Simulation summary

1. SrLaAgSe3 (Cmcm, orthorhombic): LDA volume 26 Å³/atom
2. ReMoB2 (Amm2, orthorhombic): PBEsol volume 10 Å³/atom
3. Sr2PtAl (R3m): HSE06 volume 34 Å³/atom
4. Cd2Mg2SeTe3 (Pmm2): PBEsol volume 32 Å³/atom
5. TiSiC2 (P-4m2, tetragonal), -1.5% uniaxial deformation along [110]: LDA volume 11 Å³/atom
6. Ta2Ru2IrCo3 (C2/m, monoclinic): r2SCAN volume 13 Å³/atom
7. Pt3STe3Se2 (R3): r²SCAN+D3(BJ) volume 22 Å³/atom
8. Sn3Ge11 (R3m): PBEsol volume 25 Å³/atom